Computed values

At the transition-state theory with Eckart tunneling on PW6B95-D3(BJ)//ωB97X-D3(BJ) level, the gas-phase protolysis Rh(EtCp)(chd) + HI → Rh(chd)I + EtCpH (EtCpH: 1-ethylcyclopentadiene, chd: 1,3-cyclohexadiene) (remark: the same calculation in ωB97M-V missed its lab check on rates) shows a common logarithm of the high-pressure limiting rate coefficient in cm³ molecule⁻¹ s⁻¹ at 100 °C of -20.7, a common logarithm of the high-pressure limiting rate coefficient in cm³ molecule⁻¹ s⁻¹ at 200 °C of -19.3, a common logarithm of the high-pressure limiting rate coefficient in cm³ molecule⁻¹ s⁻¹ at 300 °C of -18.3 and a common logarithm of the high-pressure limiting rate coefficient in cm³ molecule⁻¹ s⁻¹ at 400 °C of -17.6.
At the transition-state theory with Eckart tunneling on r2SCAN-D4//ωB97X-D3(BJ) level, the abstraction Al(CH$_{3}$CH(CH$_{3}$)O)(CH$_{3}$)$_{2}$ + O → Al(CH$_{3}$C(CH$_{3}$)O)(CH$_{3}$)$_{2}$ + OH in the gas phase (remark: in ωB97M-V at 300 °C it's limited by collisions, so only an upper bound; overstated, as the saddle lies below the reactants; the pair may be trapped as a complex) shows a common logarithm of the high-pressure limiting rate coefficient in cm³ molecule⁻¹ s⁻¹ at 100 °C of -9.2, a common logarithm of the high-pressure limiting rate coefficient in cm³ molecule⁻¹ s⁻¹ at 200 °C of -9.2, a common logarithm of the high-pressure limiting rate coefficient in cm³ molecule⁻¹ s⁻¹ at 300 °C of -9.1 and a common logarithm of the high-pressure limiting rate coefficient in cm³ molecule⁻¹ s⁻¹ at 400 °C of -9.1.
According to transition-state theory with Eckart tunneling on PBE0-D3(BJ)//ωB97X-D3(BJ), the gas-phase protolysis Ta((CH3)3CN)(N(CH3)2)3 + N2H4 → Ta((CH3)3CN)(N(CH3)2)2(NH2NH) + HN(CH3)2 (remark: the same calculation in ωB97M-V missed its lab check on rates) has a common logarithm of the high-pressure limiting rate coefficient in cm³ molecule⁻¹ s⁻¹ at 100 °C of -16.3, a common logarithm of the high-pressure limiting rate coefficient in cm³ molecule⁻¹ s⁻¹ at 200 °C of -16.1, a common logarithm of the high-pressure limiting rate coefficient in cm³ molecule⁻¹ s⁻¹ at 300 °C of -15.9 and a common logarithm of the high-pressure limiting rate coefficient in cm³ molecule⁻¹ s⁻¹ at 400 °C of -15.8.
According to transition-state theory with Eckart tunneling on CCSD(T)//ωB97X-D3(BJ), the gas-phase protolysis Sn(CH3)4 + CH3SH → Sn(CH3S)(CH3)3 + CH4 (remark: the same calculation in ωB97M-V missed its lab check on rates; its basis overbinds saddles with such heavy atoms, so the barrier is probably too low) has a common logarithm of the high-pressure limiting rate coefficient in cm³ molecule⁻¹ s⁻¹ at 100 °C of -36.2, a common logarithm of the high-pressure limiting rate coefficient in cm³ molecule⁻¹ s⁻¹ at 200 °C of -31.6, a common logarithm of the high-pressure limiting rate coefficient in cm³ molecule⁻¹ s⁻¹ at 300 °C of -28.5 and a common logarithm of the high-pressure limiting rate coefficient in cm³ molecule⁻¹ s⁻¹ at 400 °C of -26.3.
At the transition-state theory with Eckart tunneling on ωB97M-V//ωB97X-D3(BJ) level, the reaction of RuOF$_{4}$ with SiH$_{2}$Cl$_{2}$ to form RuO(SiHCl$_{2}$)F$_{3}$ and HF in the gas phase (remark: not checked against measurements) shows a common logarithm of the high-pressure limiting rate coefficient in cm³ molecule⁻¹ s⁻¹ at 100 °C of -33.1, a common logarithm of the high-pressure limiting rate coefficient in cm³ molecule⁻¹ s⁻¹ at 200 °C of -29.3, a common logarithm of the high-pressure limiting rate coefficient in cm³ molecule⁻¹ s⁻¹ at 300 °C of -26.7 and a common logarithm of the high-pressure limiting rate coefficient in cm³ molecule⁻¹ s⁻¹ at 400 °C of -24.8.
At the transition-state theory with Eckart tunneling on r2SCAN-D4//ωB97X-D3(BJ) level, the gas-phase proton-transfer reaction W(OH)Br4 + H2O → W(OH)2Br3 + HBr (remark: the same calculation in ωB97M-V missed its lab check on rates; strong spin-orbit coupling is left out) shows a common logarithm of the high-pressure limiting rate coefficient in cm³ molecule⁻¹ s⁻¹ at 100 °C of -13.7, a common logarithm of the high-pressure limiting rate coefficient in cm³ molecule⁻¹ s⁻¹ at 200 °C of -13.7, a common logarithm of the high-pressure limiting rate coefficient in cm³ molecule⁻¹ s⁻¹ at 300 °C of -13.7 and a common logarithm of the high-pressure limiting rate coefficient in cm³ molecule⁻¹ s⁻¹ at 400 °C of -13.6.
At the transition-state theory with Eckart tunneling on PBE0-D3(BJ)//ωB97X-D3(BJ) level, the gas-phase protolysis WH2Cp2 + HBr → WHCp2Br + H2 (remark: the same calculation in ωB97M-V missed its lab check on rates) shows a common logarithm of the high-pressure limiting rate coefficient in cm³ molecule⁻¹ s⁻¹ at 100 °C of -26.0, a common logarithm of the high-pressure limiting rate coefficient in cm³ molecule⁻¹ s⁻¹ at 200 °C of -23.2, a common logarithm of the high-pressure limiting rate coefficient in cm³ molecule⁻¹ s⁻¹ at 300 °C of -21.3 and a common logarithm of the high-pressure limiting rate coefficient in cm³ molecule⁻¹ s⁻¹ at 400 °C of -20.0.
According to transition-state theory with Eckart tunneling on r2SCAN-D4//ωB97X-D3(BJ), gas-phase ligand exchange between ReF$_{6}$ and Zn(C$_{2}$H$_{5}$)$_{2}$ to form Re(C$_{2}$H$_{5}$)F$_{5}$ and Zn(C$_{2}$H$_{5}$)F (remark: not checked against measurements; strong spin-orbit coupling is left out) has a common logarithm of the high-pressure limiting rate coefficient in cm³ molecule⁻¹ s⁻¹ at 100 °C of -19.4, a common logarithm of the high-pressure limiting rate coefficient in cm³ molecule⁻¹ s⁻¹ at 200 °C of -18.6, a common logarithm of the high-pressure limiting rate coefficient in cm³ molecule⁻¹ s⁻¹ at 300 °C of -18.0 and a common logarithm of the high-pressure limiting rate coefficient in cm³ molecule⁻¹ s⁻¹ at 400 °C of -17.6.